formula; symmetry; method; remark; ΔEf [eV per atom]
B32 LiIn; -; rSCAN; doubtful: it includes the strain energy of another functional's geometry; -0.4
rhombohedral ordered AlAs0.5Sb0.5; R3m; PW91; doubtful: it includes the strain energy of another functional's geometry; -0.3
trigonal Ba2Bi2Se5; P-3m1; DFT-LDA; -; -1.1
trigonal MoNbSe2Te2; P3m1; rev-vdW-DF2; -; -0.5